Calculations on the Zn(Cr) defect (site 1 of 2) in rhombohedral Cr2VScO6 (R3) (1 in 8) with HSE06 yield a calculated E_LUMO − E_HOMO of 0.567 eV, a net spin magnetic moment per cell of 14 μB and a largest local magnetic moment (spin contribution) of 2.856 μB.
With optB86b-vdW, we obtain for Pb substituting for Al in Ba3AlO5 (I4/mcm) (1 in 8) (remark: doubtful: it includes the strain energy of another functional's geometry) a substitution energy E_sub of 5.52 eV.
Calculations on a (1 0 0) slab of tetragonal Cs2GeCl4Br2 (I4/mmm) (11.1 Å film) with r2SCAN yield a surface energy σ of 0.13 J m-2.
With r2SCAN, we obtain for a neutral C vacancy (site 2 of 2) in Ti4C3O (Cmmm) (32-atom cell) a DOS within ~0.4 eV of E_F of 0.326 states/eV per atom.
Calculations on the H(i)^0 defect in monoclinic SnLa4AsS2 (P2/m) (32-atom cell) with HSE06 yield a DOS within ~0.4 eV of E_F of 0.239 states/eV per atom.
Calculations on a neutral In interstitial in InAl5PAs5 (P1) (36-atom cell, from the pure elements) with MACE-MPA-0 (machine-learned potential) yield a defect formation energy of 3.05 eV.
With PBEsol, we obtain for a neutral Mn vacancy (site 2 of 2) in Mn4FeAl5 (P4/mmm) (40-atom cell) (remark: doubtful) a mean outward relaxation of the nearest neighbours around the defect of -0.037 Å and a largest displacement magnitude among host-lattice atoms of 0.085 Å.
Calculations on the O(i)^0 defect in orthorhombic CoPd2Cs2S4 (Fmmm) (36-atom cell) with PBEsol yield a calculated E_LUMO − E_HOMO of 0.000 eV.